Task: estimate the PBEsol result for wurtzite AlN with 8.33% Mg and 8.33% Si on the cation sublattice ((0001) film at 0% biaxial strain, one quasi-random Al40Mg4Si4N48 cell) (remark: not checked against measurements).
Answer: longitudinal acoustic velocity along c (open circuit) 10.59 km/s

Task: estimate the rev-vdW-DF2 result for Br loss from SiHBr₂* to give SiHBr* and Br* on Si-terminated C49-TiSi₂(021) (a axis shortest, b axis longest) (remark: this method missed its lab check; the surface itself rearranges; no saddle, as the path falls straight to the products).
Answer: ΔE_max of the proposed path vs. adsorbed reactant 0.04 eV

Task: estimate the transition-state theory on optB88-vdW//r²SCAN+rVV10 result for (2,4-dimethylpentadienyl)(ethylcyclopentadienyl)ruthenium adsorbed on a full inhibitor layer of acetic acid (bound by AcOH + NH2* → C2H3O2* + NH3; 4.3 per nm²), less one molecule per cell, on amorphous Si₃N₄ with surface densities of 4.3 NH₂ and 4.3 NH per nm² (1.16 nm² cell, gas at 10 Pa) (remark: not checked against measurements; one patch of a glass that a learned potential made; the slab has a lower form; with estimated vibrations).
Answer: log10(equilibrium coverage) of the molecularly adsorbed species at 250 °C, as a fraction of sites and with reactions neglected -3.7

Task: estimate the PBEsol on rescaled r²SCAN geometries result for cleavage through a sheet of interstitial H in the (01-12) plane of Al2O3 (R-3c) (corundum-type structure, 8.2 H per nm² or 2 per primitive cell of the plane, neutral cell, cut between atomic planes 1.35 Å apart, with O outermost on both sides) (remark: not checked against measurements).
Answer: change in the work of rigid separation from the pure host value, per hydrogen atom -0.78 eV, peak cohesive stress in unrelaxed cleavage, approximated by the stress at r2SCAN's peak-stress opening 31.8 GPa and estimated change in peak cohesive stress (σ_max − σ_max,pure)/σ_max,pure at the r2SCAN peak-traction opening -20.7 %